DFT results

SiO2(101) (α-cristobalite) with 4.9 F nm⁻², ligand transfer F* + SiCl3(CH3) → Cl* + SiFCl2(CH3), which hands Cl to a top Si atom (originally bonded to 3 O and 1 F), 1.63 nm² slab cell by RPBE//r2SCAN+rVV10 (remark: not checked against measurements) => adsorption energy before reaction (negative if bound) 0.23 eV, reaction energy (from the separated reactants to the separated products) 0.07 eV, reaction energy (from the separated reactants to the adsorbed products, before desorption) 0.24 eV, desorption energy of the gaseous product -0.17 eV
gas-phase reaction Ta(NtBu)(OMe)3 → Ta(NtBu)(OMe)2 + OMe by a collision-limit estimate on PBE0-D3(BJ) (remark: not checked against measurements) => log10 of an upper bound on the high-pressure rate constant in s⁻¹ (200 °C) -29.2, log10 of an upper bound on the high-pressure rate constant in s⁻¹ (300 °C) -20.4, log10 of an upper bound on the high-pressure rate constant in s⁻¹ (400 °C) -14.3
4H-SiC(0001) surface with each topmost Si atom terminated by one H atom, etch step (*C)SiH3 + H(g) → *C• + SiH4(g) (H• breaking the last Si-C back bond, from the Si side; once the site has reacted with 2 H2), A_cell = 0.98 nm² by r2SCAN+rVV10 (remark: not checked against measurements; may include the relief of strain in an etched pit; on the hexagonally stacked one of this polytype's two terraces; other bonds change too) => reaction energy (from the separated reactants to the separated products) -2.11 eV, reaction energy (from the separated reactants to the adsorbed products, before desorption) -2.36 eV, desorption energy of the gaseous product 0.26 eV
Pca2₁ Hf0.5Zr0.5O2 with 6.25% Ce on the cation sites, in-plane lattice fixed to the polar phase's (001) plane at -3% biaxial strain, most stable orientation of this phase, one Hf15Zr15Ce2O64 special quasirandom structure by r2SCAN+rVV10 => effective coordination number of Ce 6.6, mean bond length of Ce 2.251 Å, effective coordination number of Hf 6.8, mean bond length of Hf 2.127 Å, effective coordination number of Zr 6.7, mean bond length of Zr 2.139 Å